First-principles data

monoclinic Tl2SeO3 (thallium selenite) in Cm, monoclinic by r2SCAN+rVV10 -> decomposition energy (negative if stable) 7 meV per atom
rhombohedral Ba2PdTe in R-3m, rhombohedral by r2SCAN+rVV10 -> decomposition energy (negative if stable) 131 meV per atom
hexagonal KNaLi12S7 in P-6, hexagonal by r2SCAN+rVV10 -> decomposition energy (negative if stable) 32 meV per atom, atomisation energy per atom 3.50 eV atom⁻¹
YAlC in Cmcm by r2SCAN+rVV10 -> decomposition energy (negative if stable) 4 meV per atom, electronic DOS g(EF) 0.12 per eV per atom
trigonal K2SnF6 (potassium hexafluorostannate) in P31c, trigonal by r2SCAN meta-GGA -> decomposition energy (negative if stable) 15 meV per atom
tetragonal Li2BaAs2 in I4/mmm, tetragonal by r2SCAN+rVV10 -> decomposition energy (negative if stable) -38 meV per atom
tetragonal Li2MgPH in P4/mbm, tetragonal by r2SCAN+rVV10 -> decomposition energy (negative if stable) 91 meV per atom
K2Lu3Zn6Ge4 in P-3m1 by r2SCAN meta-GGA -> decomposition energy (negative if stable) 40 meV per atom, electronic DOS g(EF) 0.30 per eV per atom
Na2Sr2Ti4VSi2O16(PO4) in C2 by r2SCAN meta-GGA -> decomposition energy (negative if stable) 23 meV per atom
rhombohedral LuAgSe2 in R-3m, rhombohedral by HSE06 hybrid DFT -> decomposition energy (negative if stable) 31 meV per atom
orthorhombic Ba3YSb2O9 in Immm, orthorhombic by r2SCAN meta-GGA -> decomposition energy (negative if stable) 21 meV per atom
SiClF2 in P-1 by r2SCAN+rVV10 -> decomposition energy (negative if stable) 40 meV per atom
monoclinic ScGaCl4 in P2/c, monoclinic by r2SCAN+D4 -> decomposition energy (negative if stable) 80 meV per atom
ZrOSe in Pnma by r2SCAN+rVV10 -> decomposition energy (negative if stable) 37 meV per atom
monoclinic LaPSeS3 in P21/c, monoclinic by r2SCAN+rVV10 -> decomposition energy (negative if stable) 26 meV per atom
LiZnSiPN4 in I-4 by r2SCAN+rVV10 -> decomposition energy (negative if stable) 0 meV per atom
Sb2O2ICl in C2/m by r2SCAN meta-GGA -> decomposition energy (negative if stable) 29 meV per atom
orthorhombic Li4CuCl5 in Cmmm, orthorhombic by r2SCAN+rVV10 -> decomposition energy (negative if stable) 38 meV per atom
tetragonal KBr2Cl in P4/mmm, tetragonal by r2SCAN+rVV10 -> decomposition energy (negative if stable) 66 meV per atom
Al2O2(O2) in C2/m by HSE06 hybrid DFT -> decomposition energy (negative if stable) 200 meV per atom
AuGaP4 in C2221 by r2SCAN meta-GGA -> decomposition energy (negative if stable) 82 meV per atom
SnGeF4 in P21 by optB86b-vdW -> decomposition energy (negative if stable) 9 meV per atom
triclinic Ga2SnSiS6 in P1, triclinic by r2SCAN+rVV10 -> decomposition energy (negative if stable) 18 meV per atom
tetragonal Cu7Sb in P4/mmm, tetragonal by r2SCAN meta-GGA -> decomposition energy (negative if stable) 70 meV per atom, electronic DOS g(EF) 0.26 per eV per atom
orthorhombic LiZr2N3 in Immm, orthorhombic by r2SCAN meta-GGA -> decomposition energy (negative if stable) -75 meV per atom
rock-salt lead telluride by r2SCAN+rVV10 -> decomposition energy (negative if stable) -282 meV per atom
WMoO6 in Pc by r2SCAN+rVV10 -> decomposition energy (negative if stable) 3 meV per atom, atomisation energy per atom 6.15 eV atom⁻¹
SiHClF6 in P1 by r2SCAN+D4 -> decomposition energy (negative if stable) 56 meV per atom
PbLa3BiO4(SO4)S2 in Cc by r2SCAN meta-GGA -> decomposition energy (negative if stable) 47 meV per atom
triclinic Cs12Zr6AsF33 in P1, triclinic by r2SCAN meta-GGA -> decomposition energy (negative if stable) 21 meV per atom
hexagonal Zr3AsTe3 in P63/m, hexagonal by r2SCAN+rVV10 -> decomposition energy (negative if stable) 16 meV per atom, electronic DOS g(EF) 0.52 per eV per atom
tetragonal RuGaAl in P4/mmm, tetragonal by r2SCAN+rVV10 -> decomposition energy (negative if stable) 44 meV per atom